| crystal | space group | functional | result |
|---|---|---|---|
| ZnGeN2 | I-42d | r2SCAN | binding energy of a hydrogen-like donor 26.2 meV; orbital radius of a hydrogen-like donor 26.9 Å; static permittivity that screens a point charge 10.2 |
| Hf3GaC2 | P6_3/mmc | r2SCAN | bulk modulus 170 GPa |
| CaAs(11-20) surface | P-62m | r2SCAN | surface energy 0.8 J/m2 |
| BaSc2Se4 | Pnma | r²SCAN+rVV10 | volume 26 Å³/atom |